Q: What does HSE06 on r²SCAN geometries give for In-doped wurtzite CdSe (P6₃mc) with 6.25% of the Cd sites replaced by In (1.1×10²¹ cm⁻³) (periodic impurity array (q = 0), undoped r2SCAN+rVV10 latt. params., w/o SOC) (remark: this method missed its lab check; the Fermi level is uncertain)?
A: The Fermi level position above the VBM is 2.713 eV and the increase in the optical gap ΔEg,opt is 1.219 eV.

Q: What does DFT-r2SCAN give for InGaZnO4 (R3m) with Ta on 11.1% of the Ga sites (1.4×10²¹ cm⁻³) (crystal with Ga and Zn in separate layers, periodic array of neutral dopants, at the undoped r2SCAN lattice, site symmetry m, no spin-orbit coupling) (remark: the same calculation in HSE06 missed its lab check; another form is close in energy, and other methods may prefer it)?
A: The Fermi level position above the VBM is 3.623 eV, the increase in the optical gap ΔEg,opt is 1.881 eV, the electron conductivity effective mass is 0.650 m_0 and the ωp (unscreened) is 2.40 eV.

Task: estimate the HSE06 on r²SCAN geometries result for Zn₂SnO₄ (P₄₁₂₂) with 12.5% In substitution for Zn (3.1×10²¹ cm⁻³) (charge-neutral periodic doping, site bonded to 4 oxygen atoms, cell fixed to the undoped r2SCAN lattice, dopant site symmetry 2, no spin-orbit interaction) (remark: this method missed its lab check; another form is close in energy, and other methods may prefer it; the Fermi level is uncertain).
Answer: Fermi level position above the VBM 4.706 eV and increase in the optical gap ΔEg,opt 1.480 eV

Task: estimate the LAK on r²SCAN geometries result for ZnO:V (P63mc, [V] = 1.2×10²¹ cm⁻³, 2.78% of Zn sites) (neutral dopants on a regular lattice, r2SCAN cell of the dopant-free crystal, SOC off) (remark: the same calculation in HSE06 missed its lab check).
Answer: Fermi level position above the VBM 2.648 eV, increase in the optical gap ΔEg,opt 1.318 eV, electron conductivity effective mass 0.480 m_0 and ωp (unscreened) 1.84 eV

Task: estimate the TASK on r²SCAN geometries result for Zn₂SnO₄ (P₄₁₂₂) with 6.25% Ga substitution for Zn (1.5×10²¹ cm⁻³) (charge-neutral periodic doping, site bonded to 6 oxygen atoms, cell fixed to the undoped r2SCAN lattice, dopant site symmetry 2, no spin-orbit interaction) (remark: the same calculation in HSE06 missed its lab check; another form is close in energy, and other methods may prefer it).
Answer: Fermi level position above the VBM 4.107 eV, increase in the optical gap ΔEg,opt 1.213 eV, electron conductivity effective mass 0.485 m_0 and ωp (unscreened) 2.10 eV

Task: estimate the HSE06 on r²SCAN geometries result for Te-substituted BAs (F-43m, As-site dopant fraction 6.25%, dopant concentration 2.3×10²¹ cm⁻³) (neutral dopants on a regular lattice, r2SCAN cell of the dopant-free crystal, SOC off) (remark: this method missed its lab check).
Answer: Fermi level position above the VBM 2.163 eV, electron conductivity effective mass 0.389 m_0 and ωp (unscreened) 2.84 eV

Task: estimate the DFT-r2SCAN result for InSb (F-43m) with S on 6.25% of the Sb sites (9.0×10²⁰ cm⁻³) (periodic array of neutral dopants, at the undoped r2SCAN+rVV10 lattice, no spin-orbit coupling) (remark: the same calculation in HSE06 missed its lab check; the Fermi level is uncertain; the doped cell's gap is inverted; the sampled k-points may miss some valleys).
Answer: Fermi level position above the VBM 1.051 eV and increase in the optical gap ΔEg,opt 1.019 eV

Q: What does LAK on r²SCAN geometries give for Sn_B-doped cubic BN (F-43m) at 1.56% B-site occupancy (1.3×10^21 cm^-3) (neutral dopants on a regular lattice, r2SCAN cell of the dopant-free crystal, SOC off) (remark: the same calculation in HSE06 missed its lab check)?
A: The Fermi level position above the VBM is 5.845 eV, the electron conductivity effective mass is 0.450 m_0 and the ωp (unscreened) is 2.02 eV.

Task: estimate the LAK on r²SCAN geometries result for InGaZnO₄ (R3m) containing 1.4×10²¹ cm⁻³ of Ta_Zn defects (11.1% of Zn sites) (host crystal with unmixed Ga and Zn layers at its undoped r2SCAN lattice constants, regularly spaced neutral dopants on sites with mirror symmetry only, without spin-orbit effects) (remark: the same calculation in HSE06 missed its lab check; another form is close in energy, and other methods may prefer it).
Answer: Fermi level position above the VBM 3.923 eV, increase in the optical gap ΔEg,opt 1.946 eV, electron conductivity effective mass 0.628 m_0 and ωp (unscreened) 2.45 eV

Task: estimate the DFT-r2SCAN result for In2O3 (Ia-3) with I on 4.17% of the O sites (1.9×10²¹ cm⁻³) (periodic array of neutral dopants, at the undoped r2SCAN lattice, no spin-orbit coupling) (remark: the same calculation in HSE06 missed its lab check).
Answer: Fermi level position above the VBM 3.439 eV, increase in the optical gap ΔEg,opt 1.816 eV, electron conductivity effective mass 0.476 m_0 and ωp (unscreened) 2.35 eV

Q: What does LAK on r²SCAN geometries give for wz-CdSe (P6_3mc) with 2.78% In substitution on the Cd sublattice, 4.9×10²⁰ cm⁻³ (periodic impurity array (q = 0), undoped r2SCAN+rVV10 latt. params., w/o SOC) (remark: the same calculation in HSE06 missed its lab check)?
A: The Fermi level position above the VBM is 2.368 eV, the increase in the optical gap ΔEg,opt is 1.043 eV, the electron conductivity effective mass is 0.359 m_0 and the ωp (unscreened) is 1.37 eV.

Task: estimate the TASK on r²SCAN geometries result for GaAlAs₂ (space group P-4m2) with 12.5% of the Al atoms replaced by Si (1.4×10²¹ cm⁻³) (atomically ordered alloy, neutral dopants on a regular lattice, r2SCAN cell of the dopant-free crystal, SOC off) (remark: the same calculation in HSE06 missed its lab check; the sampled k-points may miss some valleys).
Answer: Fermi level position above the VBM 2.492 eV, electron conductivity effective mass 0.387 m_0 and ωp (unscreened) 2.21 eV

Task: estimate the DFT-r2SCAN result for I-substituted ZnTe (F-43m, Te-site dopant fraction 6.25%, dopant concentration 1.1×10²¹ cm⁻³) (periodic impurity array (q = 0), undoped r2SCAN+rVV10 latt. params., w/o SOC) (remark: the same calculation in HSE06 missed its lab check; the sampled k-points may miss some valleys).
Answer: Fermi level position above the VBM 2.572 eV, increase in the optical gap ΔEg,opt 0.796 eV, electron conductivity effective mass 0.292 m_0 and ωp (unscreened) 2.29 eV

Task: estimate the LAK on r²SCAN geometries result for Ga-doped wurtzite CdSe (P6₃mc) with 6.25% of the Cd sites replaced by Ga (1.1×10²¹ cm⁻³) (periodic impurity array (q = 0), undoped r2SCAN+rVV10 latt. params., w/o SOC) (remark: the same calculation in HSE06 missed its lab check; the Fermi level is uncertain).
Answer: Fermi level position above the VBM 2.551 eV and increase in the optical gap ΔEg,opt 1.161 eV

Task: estimate the TASK on r²SCAN geometries result for cubic SrTiO3 (Pm-3m) with Ce on 6.25% of the Sr sites (1.0×10²¹ cm⁻³) (periodic array of neutral dopants, at the undoped r2SCAN lattice, no spin-orbit coupling) (remark: the same calculation in HSE06 missed its lab check; forms that distort the whole host were lower).
Answer: Fermi level position above the VBM 2.987 eV, electron conductivity effective mass 0.777 m_0 and ωp (unscreened) 1.36 eV

Task: estimate the TASK on r²SCAN geometries result for Sn-substituted GaSb (F-43m, Ga-site dopant fraction 6.25%, dopant concentration 1.1×10²¹ cm⁻³) (periodic impurity array (q = 0), undoped r2SCAN+rVV10 latt. params., w/o SOC) (remark: the same calculation in HSE06 missed its lab check; the sampled k-points may miss some valleys).
Answer: Fermi level position above the VBM 1.450 eV, increase in the optical gap ΔEg,opt 0.636 eV, electron conductivity effective mass 0.202 m_0 and ωp (unscreened) 2.74 eV

Task: estimate the TASK on r²SCAN geometries result for MgZnO₂ (Pmc21) with 6.25% of the Mg sites occupied by Hf (1.3×10²¹ cm⁻³) (atomically ordered alloy, neutral dopants on a regular lattice, r2SCAN cell of the dopant-free crystal, SOC off) (remark: the same calculation in HSE06 missed its lab check).
Answer: Fermi level position above the VBM 5.022 eV, increase in the optical gap ΔEg,opt 1.267 eV, electron conductivity effective mass 0.598 m_0 and ωp (unscreened) 2.47 eV

Q: What does LAK on r²SCAN geometries give for Zn₂SnO₄ (P₄₁₂₂) doped with Ti on 3.12% of the Zn sites (7.7×10²⁰ cm⁻³) (dopants: neutral and periodic, site neighbors: 6 O, lattice: undoped r2SCAN, SOC: off) (remark: the same calculation in HSE06 missed its lab check)?
A: The Fermi level position above the VBM is 3.221 eV, the increase in the optical gap ΔEg,opt is 0.950 eV, the electron conductivity effective mass is 0.410 m_0 and the ωp (unscreened) is 1.61 eV.

Q: What does DFT-r2SCAN give for As-doped Si₃Ge (P-4m2, 1.04% of Si sites substituted, 3.8×10²⁰ cm⁻³) (ordered alloy, periodic neutral dopants, site beside 2 Si and 2 Ge, undoped r2SCAN lattice, site symmetry mm2, no SOC) (remark: the same calculation in HSE06 missed its lab check; another form is close in energy, and other methods may prefer it; the sampled k-points may miss some valleys)?
A: The Fermi level position above the VBM is 0.836 eV, the electron conductivity effective mass is 0.441 m_0 and the ωp (unscreened) is 1.08 eV.

Q: What does DFT-r2SCAN give for rutile GeO₂ (P42/mnm) doped with F on 1.04% of the O sites (7.5×10²⁰ cm⁻³) (neutral dopants on a regular lattice, r2SCAN cell of the dopant-free crystal, SOC off) (remark: the same calculation in HSE06 missed its lab check)?
A: The Fermi level position above the VBM is 3.300 eV, the increase in the optical gap ΔEg,opt is 0.999 eV, the electron conductivity effective mass is 0.415 m_0 and the ωp (unscreened) is 1.58 eV.

Task: estimate the DFT-r2SCAN result for InSb (F-43m) at a substitutional Te doping level of 2.3×10²⁰ cm⁻³ (Sb-site dopant fraction x = 1.56%) (periodic impurity array (q = 0), undoped r2SCAN+rVV10 latt. params., w/o SOC) (remark: the same calculation in HSE06 missed its lab check; the sampled k-points may miss some valleys).
Answer: Fermi level position above the VBM 0.943 eV, increase in the optical gap ΔEg,opt 0.883 eV, electron conductivity effective mass 0.164 m_0 and ωp (unscreened) 1.38 eV

Task: estimate the DFT-r2SCAN result for GaAs (F-43m) with Zr on 1.56% of the Ga sites (3.4×10²⁰ cm⁻³) (periodic array of neutral dopants, at the undoped r2SCAN lattice, no spin-orbit coupling) (remark: the same calculation in HSE06 missed its lab check; dopant states pin the Fermi level, so the carrier count is an estimate).
Answer: Fermi level position above the VBM 1.170 eV and increase in the optical gap ΔEg,opt 0.256 eV

Task: estimate the TASK on r²SCAN geometries result for InSb (F-43m) at a substitutional Sn doping level of 4.5×10²⁰ cm⁻³ (In-site dopant fraction x = 3.12%) (periodic impurity array (q = 0), undoped r2SCAN+rVV10 latt. params., w/o SOC) (remark: the same calculation in HSE06 missed its lab check; the Fermi level is uncertain; the sampled k-points may miss some valleys).
Answer: Fermi level position above the VBM 1.335 eV and increase in the optical gap ΔEg,opt 1.027 eV

Task: estimate the TASK on r²SCAN geometries result for CdTe (F-43m) at a substitutional I doping level of 4.5×10²⁰ cm⁻³ (Te-site dopant fraction x = 3.12%) (periodic impurity array (q = 0), undoped r2SCAN+rVV10 latt. params., w/o SOC) (remark: the same calculation in HSE06 missed its lab check; the sampled k-points may miss some valleys).
Answer: Fermi level position above the VBM 2.844 eV, increase in the optical gap ΔEg,opt 0.971 eV, electron conductivity effective mass 0.399 m_0 and ωp (unscreened) 1.25 eV